Simulation summary

Task: estimate the PW91 result for Ni6AuCu2Sn3 in P-3m1 (+2% biaxial strain in the (0001) plane).
Answer: D(E) averaged from about 0.4 eV below to about 0.4 eV above E_F 0.562 states/eV per atom

Task: estimate the PET-OMAD-S (machine-learned potential) result for cubic perovskite LaAlO3.
Answer: lowest ω_opt(Γ) (< 0 if imaginary) 111.4 cm⁻¹

When BN (P63/mmc) is measured, the band gap is 5.97 eV (hexagonal, bulk).
Q: What does HSE06@PBE give for BN in P63/mmc, No. 194?
A: The theoretical band-gap energy is 4.89 eV.

Task: estimate the HSE06@PBE result for ordered Ta1.5Nb0.5O5 in Pm, No. 6 (+1.5% uniaxial strain along [001]).
Answer: theoretical band-gap energy 3.76 eV

Task: estimate the MACE-MPA-0 (machine-learned potential) result for CsTiOSe in Pmm2, No. 25 (remark: without LO-TO splitting).
Answer: highest-frequency Γ mode without LO–TO splitting 347 cm⁻¹

Q: What does SevenNet-l3i5 (machine-learned potential) give for Ta3CrO8 in Immm, No. 71?
A: The average volume per atom is 12.1 A^3/atom.

Task: estimate the PBE0@PBE result for a free-standing 2D crystal of In3Al2GaSe6 (+0.75% biaxial strain in its plane).
Answer: theoretical smallest direct gap 3.308 eV

Q: What does DFT (PBEsol) give for RhCo in Pm-3m, No. 221 (remark: doubtful: it includes the strain energy of another functional's geometry)?
A: The energy relative to the P-6m2 phase is 145.4 meV/atom.